Computed values

compound & symmetry & case & functional & result \\
\hline
TiNiCuAl intermetallic & No. 216 & +1% isotropic strain within the (001) plane & GGA-PBEsol & electronic density of states near the Fermi level (within about 0.2 eV) 0.515 states/eV per atom; average v$_F$ 3.110 10⁵ m/s; energy relative to the unstrained structure 1.329 meV per atom; mean in-plane normal stress in the tension-positive convention 1.626 GPa \\
TiWRu$_4$Al$_2$ intermetallic & No. 123 & - & WC & electronic density of states near the Fermi level (within about 0.2 eV) 0.096 states/eV per atom \\
PtRh$_3$ intermetallic & No. 123 & lattice fixed to that of PtAu$_3$ & HISS & electronic density of states near the Fermi level (within about 0.2 eV) 1.070 states/eV per atom; average v$_F$ 4.743 10⁵ m/s \\
CaZnGa$_6$ intermetallic & No. 123 & - & r2SCAN+D3(BJ) & electronic density of states near the Fermi level (within about 0.2 eV) 0.302 states/eV per atom \\